Crystal & Space group & Case & Theory & Remark & b(⁹¹Zr) (axial hf coupling, A∥ = a + 2b) [MHz] \\
\hline
monoclinic ZrO2 & P21/c & Nb on Zr's site next to a vacancy of O, charge -2, spin 1/2, on the O site with 4 Zr at a mean 2.21 Å, about C1 symmetry, nucleus: Zr with 6 O at 2.02 to 2.35 Å, 3.13 Å from the atom with the most spin & DD-PBE0 on HSE06 geometries & hardly checked against measurements for such a metal; the isotropic part lacks core polarization & -0.98 \\
ordered Hf$_{0.5}$Zr$_{0.5}$O$_{2}$ & Pc, no. 7 & O$_{\mathrm{i}}$-Si$_{\mathrm{Hf}}$ associate, polar orthorhombic phase, Hf and Zr in alternate (001) planes, charge -1, spin 1/2, about C1 symmetry, nucleus: Zr with 8 O at 2.10 to 2.39 Å, 2.14 Å from the atom with the most spin & PBEsol on HSE06 geometries & this charge is never the stable one; the isotropic part lacks core polarization & -0.40 \\